Computed values

We ran DFT-r2SCAN on LuTa5C6 in C2/m and found that its mean atomic volume is 11 Å³ per atom.
When the (10-14) surface of lithium copper oxide LiCuO2 in R-3m is calculated with r2SCAN+U+rVV10, the WF is 5.6 eV.
We ran DFT-HSE06 on TiO4Se in Pnma and found that its calculated E_gap is 3.5 eV.
We ran r2SCAN+rVV10 on the cesium sodium tantalum selenide Cs2NaTaSe4 in Fddd and found that its D_calc is 4.36 g/cm^3, its E_hull (compound itself excluded from the hull) is 27 meV atom⁻¹ and its E_coh is 4.03 eV atom⁻¹.